First-principles data

| Compound | Symmetry | Theory | Formation enthalpy [eV atom⁻¹] |
|---|---|---|---|
| tetragonal Bi₂FeO₆ | P4₂/mnm, No. 136 | r2SCAN+rVV10 | -1.19 |
| trigonal Zn₂V₃O₈ | P31c, No. 159 | r2SCAN+U | -2.22 |
| cubic Ca₄S₃ | Pm3̄m, No. 221 | vdW-DF3-opt2 | -1.92 |
| rhombohedral Ge₂Te₃ | R3̄m, No. 166 | r2SCAN+D4 | 0.00 |
| monoclinic Li₅GaGe₂O₈ | Cc, No. 9 | r²SCAN | -2.16 |
| triclinic Ca₅Co₃Si₄O₁₆ | P1̄, No. 2 | r2SCAN+U | -2.93 |
| rhombohedral Fe₆CoGe | R3̄m, No. 166 | r2SCAN+rVV10 | -0.09 |
| monoclinic LaP₇ | P2₁/c, No. 14 | HSE | -0.53 |
| orthorhombic MnAl₂ | Immm, No. 71 | r²SCAN | -0.22 |
| tetragonal CuHgInTe₃ | I4̄2d, No. 122 | r²SCAN | -0.31 |
| zircon-type TaBO₄ | - | r²SCAN | -2.93 |
| monoclinic TaNi₂Se₃ | P2₁/m, No. 11 | r2SCAN+rVV10 | -0.60 |